Calculated properties

crystal  system  functional  Si(CH3)3 displacement along the outward normal at t = 11.8 fs [Å]  Si(CH3)3 displacement along the outward normal at t = 23.8 fs [Å]  Si(CH3)3 displacement along the outward normal at t = 37.3 fs [Å]  Si(CH3)3 displacement along the outward normal at t = 55.3 fs [Å]  Si(CH3)3 displacement along the outward normal at t = 74.8 fs [Å]  Si(CH3)3 displacement along the outward normal at t = 98.8 fs [Å]
α-cristobalite SiO2(101) with 2.4 OSiMe3 and 2.4 OH per nm²  recoil ejection of Si(CH3)3 from the surface, kick along the outward normal to the group Si(CH3)3 as a whole, which has 1 Si-O bond to the surface and whose Si lies 2.25 Å below the highest atom, 1.63 nm² cell at 0 K, one trajectory after a recoil of 9.128 eV  r2SCAN molecular dynamics  0.560  1.05  1.51  2.03  2.5  3.02